Simulation summary

tetragonal MnNi (P4/mmm), cell parameters taken from MnPd by AM05 -> magnetic moment per atom 0.00 Bohr magnetons per atom
tetragonal USiS (P4/nmm) by PBEsol+SOC -> magnetic moment per atom 0.42 Bohr magnetons per atom
orthorhombic NpAs₂ (neptunium diarsenide) (Cmce) by r2SCAN -> magnetic moment per atom 1.23 Bohr magnetons per atom
monoclinic VBr₃ (vanadium(III) bromide) (C2/m), alternating spin-up and spin-down (100) planes by LDA -> magnetic moment per atom 0.00 Bohr magnetons per atom
CdCoAl4O8 (F-43m), on the lattice of CoCuAl4O8 by LDA -> magnetic moment per atom 0.21 Bohr magnetons per atom
cubic PuNi₃ (Pm-3m) by LDA (VWN) (remark: doubtful) -> magnetic moment per atom 1.09 Bohr magnetons per atom
Co3Ni4 (I4/mmm), +2.4% uniaxial strain along [001], other dimensions held by PBEsol -> magnetic moment per atom 1.04 Bohr magnetons per atom
orthorhombic MnB₄ (manganese tetraboride) (Pnnm), uniaxial strain ∥ [100]: +1.5% by r2SCAN -> magnetic moment per atom 0.13 Bohr magnetons per atom